compound; symmetry; functional; remark; result; expt.
Ge3 Li1 Mn8; Immm; r2SCAN; -; "density 7.06 g/cm³; cohesive energy 3.39 eV/atom; states at Fermi level 0.40 per eV per atom"; -
Al1 Si1 Te3; P-31m; r²SCAN+rVV10; -; energy of formation -0.33 eV per atom; -
Na2Ba2B10O17(OH)2; C2; r2SCAN; -; net moment 0.00 μB per atom; -
F6 N1 S2 Sb1; C2/m; rev-vdW-DF2; -; energy of formation -1.54 eV per atom; -
Mg1 O4 Rb1 V1; P63; r2SCAN; -; energy of formation -2.68 eV per atom; -
KBiF4; I41/amd; HSE06; -; computed least direct gap 6.22 eV; -
CsFeSnS4; Cm; r²SCAN+rVV10; -; energy of formation -0.72 eV per atom; -
Mn1 Nb3 S6; P6322; PBE; -; "density 4.80 g/cm³; energy above competing phases -22 meV/atom; cohesive energy 5.42 eV/atom; states at Fermi level 0.40 per eV per atom"; density = 4.78 g/cm³ (X-ray)
C4 Ca1 Cs1 Cu1; I-4m2; HSE06; -; computed band gap 3.78 eV; -
Co2 O6 Te1; P312; r²SCAN+U; -; "largest atomic moment 3.03 μB; magnetisation 0.00 T; lead of parallel spins over the best other order -38 meV per magnetic atom"; -
C5 Ti3 W2; R-3m; r2SCAN; -; energy of formation -0.69 eV per atom; -
As1 Br2 Hg2 Tl1; I-42d; r²SCAN+rVV10; -; "density 7.52 g/cm³; energy above competing phases 109 meV/atom; cohesive energy 2.05 eV/atom"; -
Ba2TiReO6; P63/mmc; r2SCAN; -; "density 7.58 g/cm³; energy above competing phases 14 meV/atom; cohesive energy 6.20 eV/atom"; -
Cl3 P1 S1; R3m; r²SCAN+D4; -; energy of formation -0.74 eV per atom; -
O5 Pa1 U1; Ima2; r²SCAN+rVV10; the magnetic order is undecided; "largest atomic moment 0.86 μB; magnetisation 0.14 T; lead of parallel spins over the best other order 0.0 meV per magnetic atom"; -
Au4 Ho1; Pmm2; PBE; -; energy of formation -0.58 eV per atom; -
F6 Re1 V1; R-3; r²SCAN+U; -; density 5.33 g/cm³; -
Al1 Mg1 N3 Si1; Cc; HSE06; -; volume 10.5 Å³ per atom; -
Ba1 Co2 O5 Sr1; Pmmm; r²SCANh; -; "computed least direct gap 1.87 eV; density 5.95 g/cm³"; -
La1 Sb1 Sm1; I4/mmm; r2SCAN; 4f moments left out; net moment 0.42 μB per atom; -
Ir1 O4 Sn1; I41md; r2SCAN; -; computed band gap 0.00 eV; -
SrGe2O5; Pbam; HSE06; -; energy of formation -2.08 eV per atom; -
Cs1 Fe1 O2; I-4; r²SCAN+U; -; energy of formation -1.62 eV per atom; -
I2 S1 V2; P-3m1; r²SCAN+rVV10; -; "density 5.28 g/cm³; cohesive energy 4.14 eV/atom"; -